Simulation summary

| crystal | symmetry | system | functional | remark | result |
|---|---|---|---|---|---|
| trigonal ZrTa2C3 | P-3m1, trigonal | neutral C vacancy (next to 6 Ta), 24-atom cell | DFT-LDA | - | D(E) averaged from about 0.4 eV below to about 0.4 eV above E_F 0.299 states/eV per atom |
| orthorhombic Cu6AlSn | Pmm2, orthorhombic | neutral Cu vacancy (site 2 of 4), 32-atom cell | GGA-PBE | - | D(E) averaged from about 0.4 eV below to about 0.4 eV above E_F 0.297 states/eV per atom |
| orthorhombic Al3GaN3As | Amm2, orthorhombic | - | DFT-LDA | doubtful: the k-mesh, or the interpolation on it, may be too coarse | D(E) averaged from about 0.4 eV below to about 0.4 eV above E_F 0.097 states/eV per atom |
| monoclinic ordered Ta0.375Nb0.625N | Pm, monoclinic | neutral N vacancy (site 2 of 4), 32-atom cell | GGA-PBEsol | - | D(E) averaged from about 0.4 eV below to about 0.4 eV above E_F 0.278 states/eV per atom |
| Cu | - | Co at a substitutional site, 1 in 27 | GGA-PBE | - | D(E) averaged from about 0.4 eV below to about 0.4 eV above E_F 0.401 states/eV per atom; spin polarization near the Fermi level -24.96 %; total spin moment per cell 0.705 μ_B; highest spin magnetic moment among all atomic sites 0.972 μ_B |
| trigonal Sn6C5Ge | P3m1, trigonal | - | rev-vdW-DF2 | - | D(E) averaged from about 0.4 eV below to about 0.4 eV above E_F 0.187 states/eV per atom |
| trigonal In2AlP3 | P-3m1, trigonal | Ge replacing Al, 1 in 4 | vdW-DF-C09 | - | D(E) averaged from about 0.4 eV below to about 0.4 eV above E_F 0.407 states/eV per atom |
| monoclinic ordered WSe0.5Te1.5 | Pm, monoclinic | - | r2SCAN meta-GGA | - | D(E) averaged from about 0.4 eV below to about 0.4 eV above E_F 0.223 states/eV per atom |
| trigonal ordered In0.5Al0.5As | P-3m1, trigonal | Be replacing Al, 1 in 9 | r2SCAN meta-GGA | doubtful | D(E) averaged from about 0.4 eV below to about 0.4 eV above E_F 0.351 states/eV per atom |
| orthorhombic MnFeCo2Ni4 | Pmm2, orthorhombic | - | GGA-PBE | - | D(E) averaged from about 0.4 eV below to about 0.4 eV above E_F 0.956 states/eV per atom; spin polarization near the Fermi level -18.46 %; highest spin magnetic moment among all atomic sites 3.119 μ_B |
| cubic Ta12GaGe3 | Fm-3, cubic | - | DFT-LDA | doubtful | D(E) averaged from about 0.4 eV below to about 0.4 eV above E_F 1.006 states/eV per atom |
| gray antimony (Sb) | - | - | DFT-LDA | doubtful | D(E) averaged from about 0.4 eV below to about 0.4 eV above E_F 0.208 states/eV per atom |
| tetragonal LuH2 | I4/mmm, tetragonal | under -2% of biaxial strain in the (001) plane | rev-vdW-DF2 | - | D(E) averaged from about 0.4 eV below to about 0.4 eV above E_F 0.192 states/eV per atom |
| rhombohedral ordered In0.5GaAl0.5Se3 | R3, rhombohedral | neutral Ga vacancy (site 1 of 2), 30-atom cell | PBE+D3 | doubtful | D(E) averaged from about 0.4 eV below to about 0.4 eV above E_F 0.416 states/eV per atom |
| orthorhombic Li2Mg2BiAs | Pmm2, orthorhombic | - | PBE+D3(BJ) | - | D(E) averaged from about 0.4 eV below to about 0.4 eV above E_F 0.136 states/eV per atom |
| Ti2NbMoN4 | P3m1 | neutral N vacancy (next to 6 Ti), 32-atom cell | GGA-PBE | - | D(E) averaged from about 0.4 eV below to about 0.4 eV above E_F 0.549 states/eV per atom |